{"formula": "SrCuNpO5", "sg": "#2", "xc": "DFT-r2SCAN", "ΔEf [eV per atom]": -2.55}
{"formula": "C14H10N4", "sg": "#2", "xc": "r²SCAN+rVV10", "K/μ": 2.38, "longitudinal elastic wave velocity (vl) [km s⁻¹]": 4.33, "transverse acoustic velocity [km s⁻¹]": 2.25, "Debye velocity [km s⁻¹]": 2.52, "T_Debye [K]": 356, "amorphous limit of the lattice thermal conductivity [W/(m K)]": 1.1}
{"formula": "LiLa2FeO6", "sg": "#148", "xc": "DFT-HSE06", "magnitude of the largest Fe magnetic moment within atomic spheres [μB]": 2.66}
{"formula": "Ag4SnTe5", "sg": "I4/m", "xc": "r²SCAN+rVV10", "real part of the dielectric function at 633 nm": -3.8, "imaginary dielectric function ε2(633 nm)": 11}
{"formula": "TiOS", "sg": "P21/m", "xc": "r²SCAN+rVV10", "O quadrupolar coupling magnitude [MHz]": 0.723, "highest NQR transition frequency for O [MHz]": 0.217, "principal component of the electric field gradient at the sulfur site [×10²¹ V/m²]": 2.70, "quadrupole asymmetry parameter for sulfur": 0.39, "S quadrupolar coupling magnitude [MHz]": 4.53, "highest NQR transition frequency for S [MHz]": 2.32}
{"formula": "YbPb", "sg": "P4/mmm", "xc": "DFT-r2SCAN", "real part of the dielectric function at 633 nm": -8.9, "imaginary dielectric function ε2(633 nm)": 12}
{"formula": "PrCoSi", "sg": "P4/nmm", "xc": "DFT-r2SCAN", "mean atoms-in-molecules (AIM) charge on Pr [e]": 1.25, "mean atoms-in-molecules (AIM) charge on Co [e]": -0.56, "mean atoms-in-molecules (AIM) charge on Si [e]": -0.69}
{"formula": "Zn3Mn2O7", "sg": "#36", "xc": "r²SCAN+U", "atomic volume [Å^3/atom]": 9.6}
{"formula": "CaRh2In2", "sg": "#127", "xc": "DFT-r2SCAN", "D(EF) [per eV per atom]": 0.34}
{"formula": "PbVO(PO4)", "sg": "#2", "xc": "r²SCAN+U shifted to the HSE06 gap", "refractive index in the long-wavelength limit": 1.97, "clamped-ion dielectric permittivity ε(∞)": 3.86, "refractive index n (λ = 589 nm)": 2.01, "long-wavelength birefringence": 0.072, "refractive-index anisotropy at 589 nm": 0.085, "Abbe number": 27}
{"formula": "Ba3AgAu2", "sg": "#65", "xc": "DFT-r2SCAN", "real part of the dielectric function at 633 nm": 0.24, "imaginary dielectric function ε2(633 nm)": 6.0}
{"formula": "CuGa2", "sg": "#225", "xc": "DFT-r2SCAN", "imaginary part of the interband dielectric function at 0.5 eV": 45, "imaginary part of the interband dielectric function at 0.75 eV": 34, "imaginary part of the interband dielectric function at 1 eV": 20, "imaginary part of the interband dielectric function at 1.25 eV": 12, "imaginary part of the interband dielectric function at 1.5 eV": 10, "imaginary part of the interband dielectric function at 2 eV": 17}
{"formula": "Sc2N", "sg": "#186", "xc": "DFT-r2SCAN", "imaginary part of the interband dielectric function at 0.5 eV": 42, "imaginary part of the interband dielectric function at 0.75 eV": 25, "imaginary part of the interband dielectric function at 1 eV": 24, "imaginary part of the interband dielectric function at 1.25 eV": 23, "imaginary part of the interband dielectric function at 1.5 eV": 14, "imaginary part of the interband dielectric function at 2 eV": 5.1}
{"formula": "HfZrMoZn", "sg": "#99", "xc": "DFT-r2SCAN", "imaginary part of the interband dielectric function at 0.5 eV": 77, "imaginary part of the interband dielectric function at 0.75 eV": 44, "imaginary part of the interband dielectric function at 1 eV": 24, "imaginary part of the interband dielectric function at 1.25 eV": 20, "imaginary part of the interband dielectric function at 1.5 eV": 16, "imaginary part of the interband dielectric function at 2 eV": 17}
{"formula": "Fe6Pd12Zn", "sg": "#148", "xc": "DFT-r2SCAN", "atomic volume [Å^3/atom]": 14.2}
{"formula": "DyPdGa2", "sg": "#63", "xc": "DFT-r2SCAN", "imaginary part of the interband dielectric function at 0.5 eV": 32, "imaginary part of the interband dielectric function at 0.75 eV": 27, "imaginary part of the interband dielectric function at 1 eV": 32, "imaginary part of the interband dielectric function at 1.25 eV": 32, "imaginary part of the interband dielectric function at 1.5 eV": 23, "imaginary part of the interband dielectric function at 2 eV": 17}
{"formula": "PtAg5", "sg": "P4/mmm", "xc": "DFT-r2SCAN", "calculated band-gap energy [eV]": 0.00}
{"formula": "NdPdSb2", "sg": "#129", "xc": "DFT-r2SCAN", "real part of the dielectric function at 633 nm": -3.5, "imaginary dielectric function ε2(633 nm)": 10}
{"formula": "C16H12Cu2HgI4N2S", "sg": "C2/c", "xc": "r²SCAN+rVV10", "energy offset between the first and second valence bands [eV]": 0.00}
{"formula": "Zr5Ir6In", "sg": "#71", "xc": "DFT-r2SCAN", "number of 5p electrons per indium atom in filled states": 2.4, "normalized first moment of the occupied In 5p projected density of states about EF [eV]": -4.02}
{"formula": "V12WSi3", "sg": "#47", "xc": "DFT-r2SCAN", "(ρλ)_max (worst transport axis) [×10⁻¹⁶ Ω m²]": 20.3}
{"formula": "PbPtPuO6", "sg": "#163", "xc": "r²SCAN shifted to the HSE06 gap+SOC", "no(589 nm)": 2.59, "refractive index along the c axis at 589 nm": 2.43}
{"formula": "Zr4Se5S", "sg": "C2/m", "xc": "DFT-r2SCAN", "absorption cross section per particle volume (C_abs/V) for a small sphere immersed in water, 400 to 700 nm [μm²/μm³]": 21, "absorption cross section per particle volume (C_abs/V) for a small sphere immersed in water, 700 to 1350 nm [μm²/μm³]": 3.8}
{"formula": "CaAg6Ge2", "sg": "#123", "xc": "DFT-r2SCAN", "wavelength of the dip in reflectivity [nm]": 600, "reflectance at the dip [%]": 58}